{"formula": "orthorhombic B7GaN8", "sg": "Imm2, No. 44", "xc": "vdW-DF-cx", "remark": "doubtful: it includes the strain energy of another functional's geometry", "formation energy from the elements [eV per atom]": -1.07}
{"formula": "hexagonal Na2NbS4V", "sg": "P-6m2, No. 187", "xc": "RPA@r²SCAN", "remark": "doubtful: it includes the strain energy of another functional's geometry", "formation energy from the elements [eV per atom]": -1.39}
{"formula": "monoclinic HgPbS4Sn2", "sg": "P2/m, No. 10", "xc": "r2SCAN", "formation energy from the elements [eV per atom]": -0.37}
{"formula": "Ag2HgSiSe2Te2", "sg": "Cm", "case": "Cm order with 50% unlike pairs", "xc": "PET-MAD-S 1.6 (machine-learned potential)", "formation energy from the elements [eV per atom]": -0.22}
{"formula": "rhombohedral AlGa3Te6", "sg": "R-3, No. 148", "xc": "r2SCAN", "formation energy from the elements [eV per atom]": -0.21}
{"formula": "monoclinic As2Nb2P", "sg": "Cm, No. 8", "xc": "HSE06", "remark": "doubtful: it includes the strain energy of another functional's geometry", "formation energy from the elements [eV per atom]": -0.65}
{"formula": "orthorhombic Au4CoCu3", "sg": "Pmmm, No. 47", "xc": "PET-OMat-S (machine-learned potential)", "formation energy from the elements [eV per atom]": 0.03}
{"formula": "triclinic Co6Fe3Ni2Pd4", "sg": "P1, No. 1", "xc": "HSE06", "remark": "doubtful: it includes the strain energy of another functional's geometry", "formation energy from the elements [eV per atom]": -0.12}
{"formula": "cubic LiRhSnZr", "sg": "F-43m, No. 216", "xc": "r2SCAN", "formation energy from the elements [eV per atom]": -0.83}
{"formula": "tetragonal Ni2PtTi", "sg": "P4/mmm, No. 123", "xc": "SevenNet-0 (machine-learned potential)", "formation energy from the elements [eV per atom]": -0.59}
{"formula": "tetragonal AgPt8", "sg": "I4/mmm, No. 139", "xc": "LDA", "remark": "doubtful: it includes the strain energy of another functional's geometry", "formation energy from the elements [eV per atom]": 0.06}
{"formula": "trigonal Al2Cu3RhZr2", "sg": "P3m1, No. 156", "xc": "optPBE-vdW", "remark": "doubtful: it includes the strain energy of another functional's geometry", "formation energy from the elements [eV per atom]": -0.49}
{"formula": "orthorhombic F2I2Ru", "sg": "Cmmm, No. 65", "xc": "r²SCAN+rVV10", "formation energy from the elements [eV per atom]": -1.23}
{"formula": "YScIn6", "sg": "P4/mmm", "xc": "mBEEF", "remark": "doubtful: it includes the strain energy of another functional's geometry", "formation energy from the elements [eV per atom]": -0.49}
{"formula": "orthorhombic Mg2NiO3", "sg": "Immm, No. 71", "xc": "LDA", "remark": "doubtful: it includes the strain energy of another functional's geometry", "formation energy from the elements [eV per atom]": -2.46}
{"formula": "Au6SnBi", "sg": "Pmm2", "xc": "MS0", "remark": "doubtful: it includes the strain energy of another functional's geometry", "formation energy from the elements [eV per atom]": -0.02}